{"compound": "InVO4", "space_group": "I41/amd", "method": "r2SCAN meta-GGA", "static dielectric constant": 20.2}
{"compound": "rubidium sodium magnesium oxide (RbNaMgO2)", "space_group": "C2/c", "system": "+1.5% (001) biaxial strain", "method": "r2SCAN meta-GGA", "static dielectric constant": 11.3}
{"compound": "strontium thallium indium bromide (Sr2TlInBr6)", "space_group": "R3", "method": "r2SCAN meta-GGA", "static dielectric constant": 11.3}
{"compound": "S2Sc2Te", "space_group": "Immm", "system": "+4.5% (100) biaxial strain", "method": "DFT (PBEsol)", "remark": "doubtful", "static dielectric constant": 25.1}